Hf₃TiBr₁₀I₂ (Cm, #8) was studied in r²SCAN+D3(BJ), where its average distance between Ti and its 7 nearest neighbours equals 2.768 angstrom and its average distance between Hf and its 7 nearest neighbours equals 2.743 angstrom.